Simulation summary

compound	symmetry	system	method	remark	result
GaAlN2	P3m1	P3m1 order with 17% unlike pairs	HSE06@PBE	-	calculated energy band gap 3.71 eV
CO2	R32	-	HSE06@PBE	-	calculated E$_g$^dir 8.447 eV
tetragonal CdCaO$_2$	No. 123	-	GGA-PBE	doubtful: it includes the strain energy of another functional's geometry	formation energy per atom -1.97 eV/atom
Zn3SSeTe	P3m1	-1.5% biaxial strain in the (0001) plane	GGA-PBE	doubtful: the gap is so narrow that the bands may be inverted	effective mass of electrons 0.09 m₀